Within DFT (PBE), GaCd2CuS4 [I-42m] is found to have a volume of 22.4 Å³ per atom.